Computed values

Within RPBE on rescaled rev-vdW-DF2 geometries, Ir in place of one Al atom 2.9 Å below the Al-terminated NiAl(100) surface (remark: the same calculation in rev-vdW-DF2 missed its lab check on pure metals; the clean slab may be magnetic) is found to have a substitutional formation energy E_form (Ir supplied by solid iridium, Al removed to solid aluminum) of 0.66 eV.

Pd substituting for one Ru atom at a depth of 0.3 Å in Ru(10-11) was studied in rev-vdW-DF2 (remark: this method missed its lab check on pure metals), where its substitutional formation energy E_form (Pd supplied by solid palladium, Ru removed to solid ruthenium) equals -0.34 eV and its energy of segregation from the corresponding site 4.4 Å deep to this site (negative if favorable) equals -0.85 eV.

Ag on Zr's site in amorphous Ru50Zr50 (mean over sites) was studied in PBEsol on r2SCAN geometries (remark: not checked against measurements; a learned potential made the glass; only 1 site gave a value), where its site-substitution energy against elemental bulk Ag and Zr equals 1.74 eV.

Zr_Cu in the outermost atomic layer of Cu(100) was studied in RPBE on rescaled rev-vdW-DF2 geometries (remark: the same calculation in rev-vdW-DF2 missed its lab check on pure metals), where its substitutional formation energy E_form (Zr supplied by solid zirconium, Cu removed to solid copper) equals 0.46 eV and its energy of segregation from the corresponding site 5.4 Å deep to this site (negative if favorable) equals 0.17 eV.